r2SCAN predicts that RbTe (#55) has a mh* (harmonic average over directions) of 0.651 m₀. PBEsol predicts that ZnBaO2 (#152) has a mh* (harmonic average over directions) of 2.420 m₀. PBEsol gives SnPbSr4S6 (#12) (remark: doubtful) a mh* (harmonic average over directions) of 0.397 m₀. rVV10 gives HfSn2SSe5 (#156) a mh* (harmonic average over directions) of 0.642 m₀. r²SCAN+rVV10 predicts that C3H5ClN2Se (#14) (remark: doubtful) has a mh* (harmonic average over directions) of 3.393 m₀. r2SCAN predicts that Pb3BeTe3S (#160) has a mh* (harmonic average over directions) of 0.375 m₀. PBEsol gives orthorhombic AgCNS (Pnnm) a mh* (harmonic average over directions) of 0.774 m₀. LDA gives C9H4Cl3IO (#2) a mh* (harmonic average over directions) of 2.497 m₀. r²SCAN+rVV10 gives PdSiSe3 (#12) (+1% uniaxial deformation along [100]) a mh* (harmonic average over directions) of 1.139 m₀. r2SCAN predicts that HgCu2SiS2Te2 (#42) (remark: doubtful: the gap is so narrow that the bands may be inverted) has a mh* (harmonic average over directions) of 0.530 m₀. r2SCAN gives ordered AlP0.125As0.5Sb0.375 (#160) a mh* (harmonic average over directions) of 0.308 m₀. PBEsol gives Sn2CsBr5 (#140) (-1.5% uniaxial deformation along [110]) (remark: doubtful) a mh* (harmonic average over directions) of 1.574 m₀. PBEsol predicts that chalcopyrite CdSiAs2 (-1% uniaxial deformation along [001]) has a mh* (harmonic average over directions) of 0.103 m₀, a strain energy Es of 0.374 meV per atom and an applied uniaxial stress (σ > 0 for tension) of -0.477 GPa. TPSS predicts that delafossite CuScO2 (#166) (+3% isotropic strain within the (0001) plane) (remark: doubtful) has a mh* (harmonic average over directions) of 1.026 m₀. When unstrained CdS (P63mc) is measured, the hole mass is 0.81 m_e (300 K). PBEsol predicts that greenockite (CdS) (+1% uniaxial deformation along [1-100]) has a mh* (harmonic average over directions) of 0.329 m₀, a strain energy Es of 0.309 meV per atom and an applied uniaxial stress (σ > 0 for tension) of 0.503 GPa. PBEsol gives Li2PbGeS3Se (Cm) a mh* (harmonic average over directions) of 0.696 m₀.